Within r2SCAN, Na2PtTe2 (Cmc21, #36) is found to have a m_e* of 0.49 m_e.